Computed values

AcPtAl (space group Pnma)
functional: r2SCAN
mean atomic volume: 24 Å³/atom

ScCoAl (space group Amm2, orthorhombic)
functional: Meep, on r2SCAN
WGP ER (λ = 365 nm): 23.3 dB
pass-axis transmittance of the wire grid at 365 nm: 65 %

GaSn$_{2}$Bi (space group Fm$\bar{3}$m, cubic)
functional: r2SCAN+rVV10
formation energy from the elements: 0.2 eV atom⁻¹

Sr2ZrNb4O9 (space group P4/mmm)
functional: r2SCAN
mean atomic volume: 13 Å³/atom

copper antimony ditelluride (space group Pnma, orthorhombic)
functional: HSE06
calculated bandgap: 0.8 eV

RuP (space group Pnma)
functional: r2SCAN
mean atomic volume: 13 Å³/atom

Zr$_{5}$Te$_{4}$ (space group I4/m, tetragonal)
functional: r2SCAN
second-largest principal plasma energy ħω_p as a fraction of the largest: 1
solar absorptivity of a planar surface: 50 %
visible light transmittance of a film 200 nm thick: 0.00 %
localised surface plasmon Q factor (−ε$_{1}$/ε$_{2}$) for 555 nm light: 0.00
reflectance R at λ = 555 nm: 41 %
reflectance difference between polarizations at 555 nm: 20 points

LaBiSe$_{3}$ (space group Cmcm, orthorhombic)
functional: r2SCAN+rVV10
κ$_{lat}$ along the a axis at 300 K from the phonon Boltzmann equation in r2SCAN: 1.57 W/(m K)
r2SCAN lattice thermal conductivity κ$_{L}$ in the b direction at 300 K from the phonon Boltzmann equation: 0.95 W/(m K)
lattice thermal conductivity along [001] at 300 K obtained by solving the BTE with r2SCAN force constants: 0.93 W/(m K)
phonon mean free path at 50% cumulative lattice thermal conductivity at 300 K (BTE, r2SCAN): 6.4 nm
isotropic average of the lattice thermal conductivity tensor at 300 K without isotopic disorder (phonon Boltzmann equation, r2SCAN meta-GGA): 1.15 W/(m K)
proportion of heat-carrying phonon scattering due to four-phonon interactions in an r2SCAN BTE calculation at 300 K: 11.0 %

(11$\bar{2}$0) Li$_{2}$Ta$_{4}$O$_{11}$ surface (space group R$\bar{3}$c, rhombohedral)
functional: r2SCAN+rVV10
VBM depth below vacuum: 7.0 eV

indium orthoniobate (space group C2/m, monoclinic)
functional: r2SCAN
κ$_{lat}$ along the a axis at 300 K from the phonon Boltzmann equation in r2SCAN: 5.59 W/(m K)
r2SCAN lattice thermal conductivity κ$_{L}$ in the b direction at 300 K from the phonon Boltzmann equation: 9.04 W/(m K)
lattice thermal conductivity along [001] at 300 K obtained by solving the BTE with r2SCAN force constants: 4.86 W/(m K)
phonon mean free path at 50% cumulative lattice thermal conductivity at 300 K (BTE, r2SCAN): 36.2 nm
isotropic average of the lattice thermal conductivity tensor at 300 K without isotopic disorder (phonon Boltzmann equation, r2SCAN meta-GGA): 6.59 W/(m K)
proportion of heat-carrying phonon scattering due to four-phonon interactions in an r2SCAN BTE calculation at 300 K: 7.8 %

(101) NP-LaPdSn surface
functional: r2SCAN
E$_{vac}$ − E$_{F}$: 2.8 eV

VSiO$_{4}$ (space group I4$_{1}$/amd, tetragonal)
functional: r2SCAN
mean atomic volume: 10 Å³/atom

Cd$_{3}$SeS$_{2}$ (space group Fdd2, orthorhombic)
functional: r2SCAN+rVV10
formation energy from the elements: -0.8 eV atom⁻¹

Ag$_{2}$ZnIn$_{2}$S$_{5}$ (space group C222$_{1}$, orthorhombic), temperature: 900, carriers: holes, doping: 19
functional: r2SCAN's bands with HSE06's correction to the gap (with spin-orbit coupling)
calculated E$_{g}$^SOC: 1.70 eV

TaW7 (space group P4/mmm)
functional: r2SCAN
mean interband contribution to Im ε between 800 and 2500 nm: 27.5
mean absorption cross section per unit volume of a small sphere in water at wavelengths from 700 to 1350 nm: 4.6 μm² per μm³
mean absorption cross section per unit volume of a small sphere in water at wavelengths from 400 to 700 nm: 11.3 μm² per μm³

(210) TiTa$_{2}$Mo surface (space group F$\bar{4}$3m, cubic)
functional: r2SCAN
surface formation energy: 2.5 J m⁻²

NbVCo (space group Amm2, orthorhombic)
functional: r2SCAN
density: 8.06 g cm⁻³
formation energy ΔE$_{cp}$ relative to the most competing phases: 21 meV/atom
crystal binding energy relative to isolated atoms: 5.39 eV atom⁻¹
DOS at E$_{F}$: 0.86 per eV per atom

(11$\bar{2}$3) LuBiO$_{3}$ surface (space group R3c, rhombohedral)
functional: r2SCAN
surface formation energy: 1.0 J m⁻²

(010) MgGa$_{2}$SiN$_{4}$ surface (space group Pmn2$_{1}$, orthorhombic)
functional: r2SCAN+rVV10
surface formation energy: 2.1 J m⁻²

Zn2VO4 (space group Imma)
functional: r2SCAN+rVV10
mean atomic volume: 10 Å³/atom

magnesium metastannate (space group R3c, rhombohedral), gap: G0W0
functional: derived from HSE06, and from the Bethe-Salpeter equation (on r2SCAN's bands, from G0W0's gap), with any spin-orbit correction
first bright exciton energy with spin-orbit correction: 4.73 eV

H-phase Ti$_{2}$AlN
functional: r2SCAN
electron–phonon coupling constant times mean square phonon energy in r2SCAN: 498 meV²
α²F-weighted log-average phonon energy from r2SCAN: 36.0 meV

magnesium dithiocyanate (space group C2/m, monoclinic)
functional: r2SCAN
density: 1.81 g cm⁻³
formation energy ΔE$_{cp}$ relative to the most competing phases: 186 meV/atom
crystal binding energy relative to isolated atoms: 4.93 eV atom⁻¹

chalcopyrite MgSnAs$_{2}$, temperature: 300
functional: r2SCAN
lattice thermal conductivity along [001] at 300 K obtained by solving the BTE with r2SCAN force constants: 14.45 W/(m K)

Ag$_{2}$MgGeS$_{4}$ (space group P$\bar{4}$2m, tetragonal)
functional: r2SCAN
largest eigenvalue of κ$_{lat}$ (r2SCAN, phonon BTE, T = 300 K): 1.36 W/(m K)

ordered AlAs$_{0.875}$P$_{0.125}$ (space group F$\bar{4}$3m, cubic)
functional: r2SCAN+rVV10
net spin moment: 0.0 Bohr magnetons per atom

CaAl9ZrO15(BO3) (space group P63/m), temperature: 300, mass of: Al, mass: 69.7
functional: Boltzmann equation in r2SCAN, with Al's mass set to 69.7
wave-like tunneling fraction of the lattice thermal conductivity at 300 K from the Boltzmann transport equation in r2SCAN with the mass of one element altered: 15.20 %
relative weight of four-phonon processes in the scattering of heat-conducting phonons at 300 K after changing the mass of one atomic species (r2SCAN Boltzmann transport): 5.1 %
phonon mean free path at 50% cumulative lattice thermal conductivity at 300 K (BTE, r2SCAN, one element's mass changed): 53.1 nm
κ$_{L}$ along a at 300 K (BTE, r2SCAN, one element's mass modified): 4.86 W/(m K)
phonon thermal conductivity along the b axis at T = 300 K from r²SCAN Boltzmann transport calculations with the mass of one atomic species modified: 4.86 W/(m K)
κ$_{ph}$ ∥ c (300 K, phonon BTE, DFT-r2SCAN, modified mass for one element): 7.25 W/(m K)

FeAs$_{2}$O$_{6}$ (space group P$\bar{3}$1m, trigonal)
functional: HSE06
phonon mean free path at 50% cumulative lattice thermal conductivity at 300 K (BTE, HSE06): 39.1 nm
proportion of heat-carrying phonon scattering due to 4-phonon interactions at 300 K (Peierls-Boltzmann equation, HSE06 hybrid functional): 5.6 %

SrMg2Zn4 (space group Immm)
functional: r2SCAN
bulk elastic modulus: 41 GPa

Cs$_{2}$NbF$_{6}$ (space group P$\bar{3}$m1, trigonal)
functional: r2SCAN
formation energy from the elements: -3.3 eV atom⁻¹

Ba$_{2}$Bi$_{3}$ (space group Immm, orthorhombic)
functional: Meep, on r2SCAN
WGP ER (λ = 193 nm): 9.2 dB
pass-axis transmittance of the wire grid at 193 nm: 24 %

ThSiO4 (space group I41/amd)
functional: a photodiode's simulation (drift-diffusion, with HSE06's gap and AMSET on r2SCAN's bands)
QE at 248 nm: 0.00 %